First-principles data

## PrPdAl (P-62m)
r²SCAN results
absorptive part of the interband relative permittivity at 3 eV: 12
absorptive part of the interband relative permittivity at 5 eV: 8.5

## NbW2MoB4 (Amm2)
r²SCAN results
absorptive part of the interband relative permittivity at 0.5 eV: 99
absorptive part of the interband relative permittivity at 0.75 eV: 70
absorptive part of the interband relative permittivity at 1 eV: 47
absorptive part of the interband relative permittivity at 1.25 eV: 32
absorptive part of the interband relative permittivity at 1.5 eV: 27
absorptive part of the interband relative permittivity at 2 eV: 16

## La3Ni2Ge4 (C2/m, No. 12)
r²SCAN results
absorptive part of the interband relative permittivity at 3 eV: 12
absorptive part of the interband relative permittivity at 5 eV: 9.9

## ZrPdAg (P6_3/mmc, No. 194)
r²SCAN results
absorptive part of the interband relative permittivity at 0.5 eV: 96
absorptive part of the interband relative permittivity at 0.75 eV: 56
absorptive part of the interband relative permittivity at 1 eV: 30
absorptive part of the interband relative permittivity at 1.25 eV: 21
absorptive part of the interband relative permittivity at 1.5 eV: 14
absorptive part of the interband relative permittivity at 2 eV: 8.6

## Zr3Nb2Ga3 (P6_3/mcm, No. 193)
r²SCAN results
absorptive part of the interband relative permittivity at 0.5 eV: 45
absorptive part of the interband relative permittivity at 0.75 eV: 33
absorptive part of the interband relative permittivity at 1 eV: 33
absorptive part of the interband relative permittivity at 1.25 eV: 28
absorptive part of the interband relative permittivity at 1.5 eV: 27
absorptive part of the interband relative permittivity at 2 eV: 25

## HfTiCSe (P-6m2, No. 187)
r²SCAN results
absorptive part of the interband relative permittivity at 3 eV: 7.6
absorptive part of the interband relative permittivity at 5 eV: 13

## Pd6Ga2Sb (P-62m, No. 189)
r²SCAN results
absorptive part of the interband relative permittivity at 0.5 eV: 58
absorptive part of the interband relative permittivity at 0.75 eV: 29
absorptive part of the interband relative permittivity at 1 eV: 19
absorptive part of the interband relative permittivity at 1.25 eV: 21
absorptive part of the interband relative permittivity at 1.5 eV: 21
absorptive part of the interband relative permittivity at 2 eV: 20

## ScZrRuZn (P4mm, No. 99)
r²SCAN results
absorptive part of the interband relative permittivity at 0.5 eV: 16
absorptive part of the interband relative permittivity at 0.75 eV: 15
absorptive part of the interband relative permittivity at 1 eV: 20
absorptive part of the interband relative permittivity at 1.25 eV: 23
absorptive part of the interband relative permittivity at 1.5 eV: 25
absorptive part of the interband relative permittivity at 2 eV: 25